Calculated properties

Q: What does HSE06 on r²SCAN geometries give for a Ga atom (bonded to 4 O; 3.30 Å from the defect) at interstitial H (charge +1; as a hydroxyl; nearest metals Ga at 2.4 Å, Ga at 2.4 Å, Ga at 2.8 Å, Zn at 2.9 Å and Ga at 3.0 Å) in amorphous In-Ga-Zn-O (In:Ga:Zn = 1:4:1) (remark: such values missed their lab check; a learned potential made the glass)?
A: The C_Q(⁷¹Ga) is -18.2 MHz.

Q: What does HISS give for Sc incorporated on the Hf sublattice (Sc_Hf) in hafnium silicate (HfSiO4) (space group #141) (net spin 1 μB at charge 0 and 0 μB at charge -1) (remark: the same atoms are lower as another defect; such values missed their lab check)?
A: The vertical optical emission energy, conduction band to defect, charge 0 before capture is 5.64 eV and the optical ionization energy (vertical) for hole detrapping from charge 0 is 2.57 eV.

Q: What does DFT-r2SCAN give for Pd2Al3 (space group #164) (D513 structure, in tension along [2-1-10], other stresses relaxed) (remark: past the first instability in r2SCAN)?
A: The relative change in volume ΔV/V_0 under 15% tensile strain is 8.9 %, the relative change in volume ΔV/V_0 under 17.5% tensile strain is 10.6 %, the relative change in volume ΔV/V_0 under 20% tensile strain is 12.3 %, the relative change in volume ΔV/V_0 under 22.5% tensile strain is 13.9 %, the relative change in volume ΔV/V_0 under 25% tensile strain is 15.8 % and the relative change in volume ΔV/V_0 under 27.5% tensile strain is 17.6 %.

Task: estimate the r²SCAN on HSE06 geometries result for Ni incorporated on the Si sublattice (Ni_Si) in sinoite (disilicon dinitride oxide) (charge -1, spin 3/2, about C1 symmetry).
Answer: net spin magnetization summed over all N sites 0.73 electrons, net spin magnetization summed over all Ni sites 1.95 electrons, net spin magnetization summed over all O sites 0.24 electrons and net spin magnetization summed over all Si sites 0.08 electrons